Computed values

When Ge3SeTe2 (P3m1) (+2.4% biaxial strain in the (0001) plane) is calculated with DFT-PBEsol, the lowest optical-branch frequency at the BZ center (negative for an imaginary mode) is 12.96 1/cm.